DFT results

According to r²SCAN, the 99Ru Mössbauer effect in LaY2Ru [Cmcm] has an isomer shift against Ru metal (Ru) of 0.16 mm/s, a quadrupole coupling (Ru) of -0.82 mm/s, a field gradient Vzz (Ru) of -10.6 ×10²¹ V/m² and a field gradient's asymmetry (Ru) of 0.27. At the r²SCAN level, the 99Ru Mössbauer spectrum of SrLa3Ru [Cmmm] shows an isomer shift against Ru metal (Ru) of 0.31 mm/s, a quadrupole coupling (Ru) of 0.09 mm/s, a field gradient Vzz (Ru) of 1.16 ×10²¹ V/m² and a field gradient's asymmetry (Ru) of 0.17. According to r²SCAN, the 99Ru Mössbauer effect in Mn3RuRh12 [P4/mmm] has an isomer shift against Ru metal (Ru) of -0.07 mm/s and a quadrupole coupling (Ru) of 0.02 mm/s. According to r²SCAN, the 99Ru Mössbauer effect in Ba2AgRuO6 [Pmmn] has an isomer shift against Ru metal (Ru) of 0.32 mm/s, a quadrupole coupling (Ru) of 0.65 mm/s, a field gradient Vzz (Ru) of 8.36 ×10²¹ V/m² and a field gradient's asymmetry (Ru) of 0.14. According to r²SCAN, the 99Ru Mössbauer spectrum of Y8RuZn2 [C2/m] has an isomer shift against Ru metal (Ru) of 0.09 mm/s, a quadrupole coupling (Ru) of -0.43 mm/s, a field gradient Vzz (Ru) of -5.57 ×10²¹ V/m² and a field gradient's asymmetry (Ru) of 0.86. At the r²SCAN level, the 99Ru Mössbauer effect in Li4RuTcO6 [C2] shows an isomer shift against Ru metal (Ru) of -0.33 mm/s, a quadrupole coupling (Ru) of 1.24 mm/s, a field gradient Vzz (Ru) of 16.0 ×10²¹ V/m² and a field gradient's asymmetry (Ru) of 0.11. According to r²SCAN, the 99Ru Mössbauer effect in HfCoRuIn [F-43m] has an isomer shift against Ru metal (Ru) of -0.36 mm/s, a quadrupole coupling (Ru) of 0.05 mm/s, a field gradient Vzz (Ru) of 0.59 ×10²¹ V/m² and a field gradient's asymmetry (Ru) of 0.00. According to r²SCAN, the 99Ru Mössbauer effect in V12RuGe3 [Pmmm] has an isomer shift against Ru metal (Ru) of 0.42 mm/s, a quadrupole coupling (Ru) of 0.16 mm/s, a field gradient Vzz (Ru) of 2.03 ×10²¹ V/m² and a field gradient's asymmetry (Ru) of 0.78. At the r²SCAN level, the 99Ru Mössbauer spectrum of Ba2LuRuO6 [Fm-3m] shows an isomer shift against Ru metal (Ru) of 0.06 mm/s, a quadrupole coupling (Ru) of 0.00 mm/s, a field gradient Vzz (Ru) of 0.006 ×10²¹ V/m² and a field gradient's asymmetry (Ru) of 0.00. According to r²SCAN, the 99Ru Mössbauer spectrum of ScRu2Sn [P4/mmm] has an isomer shift against Ru metal (Ru) of -0.53 mm/s, a quadrupole coupling (Ru) of -0.25 mm/s, a field gradient Vzz (Ru) of -3.27 ×10²¹ V/m² and a field gradient's asymmetry (Ru) of 0.76. According to r²SCAN, the 99Ru Mössbauer effect in La6NiRu2 [C2/m] has an isomer shift against Ru metal (Ru) of 0.35 mm/s, a quadrupole coupling (Ru) of -0.34 mm/s, a field gradient Vzz (Ru) of -4.44 ×10²¹ V/m² and a field gradient's asymmetry (Ru) of 0.48. According to r²SCAN, the 99Ru Mössbauer spectrum of La4Ru2Rh [Fdd2] has an isomer shift against Ru metal (Ru) of 0.01 mm/s, a quadrupole coupling (Ru) of -0.65 mm/s, a field gradient Vzz (Ru) of -8.41 ×10²¹ V/m² and a field gradient's asymmetry (Ru) of 0.45. At the r²SCAN level, the 99Ru Mössbauer effect in La4Ni2Ru [I-42d] shows an isomer shift against Ru metal (Ru) of 0.25 mm/s, a quadrupole coupling (Ru) of -1.01 mm/s, a field gradient Vzz (Ru) of -13.0 ×10²¹ V/m² and a field gradient's asymmetry (Ru) of 0.00. At the r²SCAN level, the 99Ru Mössbauer spectrum of AcRhRuO6 [P312] shows an isomer shift against Ru metal (Ru) of 0.07 mm/s, a quadrupole coupling (Ru) of 0.33 mm/s, a field gradient Vzz (Ru) of 4.28 ×10²¹ V/m² and a field gradient's asymmetry (Ru) of 0.46. According to r²SCAN, the 99Ru Mössbauer effect in LaRuIn2 [Cmcm] has an isomer shift against Ru metal (Ru) of -0.51 mm/s, a quadrupole coupling (Ru) of 1.17 mm/s, a field gradient Vzz (Ru) of 15.1 ×10²¹ V/m² and a field gradient's asymmetry (Ru) of 0.19. At the r²SCAN level, the 99Ru Mössbauer effect in Co2RuIr9 [P4/mmm] shows an isomer shift against Ru metal (Ru) of -0.17 mm/s, a quadrupole coupling (Ru) of -0.04 mm/s, a field gradient Vzz (Ru) of -0.54 ×10²¹ V/m² and a field gradient's asymmetry (Ru) of 0.17.